First-principles data

RbLiBr2 in Immm, #71 was studied in DFT-PBEsol, where its bulk modulus equals 17 GPa.

BaSr2CaSe4 in P2/m, #10 was studied in PET-MAD-S 1.6+D3(BJ) (machine-learned potential), where its bulk modulus equals 46 GPa.

IrPd3In4 in P4/mmm, #123 was studied in MACE-MPA-0 (machine-learned potential) (remark: doubtful: it relaxed to a cell whose proportions differ from the given one's by over 8%), where its bulk modulus equals 121 GPa.

RbLiZnSe2 in I-4m2, #119 was studied in DFT-PBEsol, where its bulk modulus equals 28 GPa.

Ba4Mg in I4/m, #87 was studied in PET-OMat-S (machine-learned potential), where its bulk modulus equals 9 GPa.

Within PET-OMAD-S (machine-learned potential), MoPt3 in P4/mmm is found to have a bulk modulus of 270 GPa.

Within DFT-PBEsol, YZnSi in I4_1md, #109 is found to have a bulk modulus of 96 GPa.

Fr2CsH3 in I4/mmm, #139 was studied in DFT-PBEsol, where its bulk modulus equals 10 GPa.

Within MACE-MPA-0 (machine-learned potential), Ti7TaC4 in R3m is found to have a bulk modulus of 152 GPa.

Within PET-OMat-S (machine-learned potential), Ni3IrCo4 in C222 is found to have a bulk modulus of 177 GPa.

Hf2CSb in P6_3/mmc, #194 was studied in SevenNet-l3i5 (machine-learned potential) (remark: doubtful: it relaxed to a cell whose proportions differ from the given one's by over 8%), where its bulk modulus equals 137 GPa.

Zn6S5O in Pm was studied in MACE-MPA-0 (machine-learned potential), where its bulk modulus equals 71 GPa.

LaAg2InO4 in P-3m1 was studied in PET-OMAD-S+D3(BJ) (machine-learned potential), where its bulk modulus equals 95 GPa.

Cs2HgPbSe4 in I-4 was studied in PET-OMAD-S (machine-learned potential), where its bulk modulus equals 17 GPa.

AuAlS2 in Pccm was studied in PET-OMat-S+D3(BJ) (machine-learned potential), where its bulk modulus equals 28 GPa.

MgHg2Zn3S6 in Cm was studied in DFT-PBEsol, where its bulk modulus equals 68 GPa.